crystal & symmetry & case & theory & remark & result \\
\hline
low-density amorphous InGaZnO4 (4.75 g/cm³) & - & O atom (bonded to 1 Ga and 2 Zn; 2.66 Å from the defect) at interstitial H (charge -1; as a hydroxyl; nearest metals Zn at 2.6 Å, In at 2.7 Å, Ga at 2.7 Å, Zn at 2.8 Å and Ga at 2.9 Å) & LAK on r²SCAN geometries & such values missed their lab check; a learned potential made the glass; metals trap two of the electrons, and in HSE06 such forms are almost never as stable as charge +1; includes a lasting rearrangement of the glass; the sign means little, as η is near 1 & ¹⁷O QCC (C_Q) -3.79 MHz \\
alpha-quartz silica & P3_221 & O(i)-C(Si) complex, charge +1, C1 symmetry, local vibrational mode: the 2nd highest of 2 & r²SCAN & its lab check passed, but had no case like this & ¹²C→¹³C isotope shift of the harmonic frequency for the defect's C atom -39.1 cm^-1 \\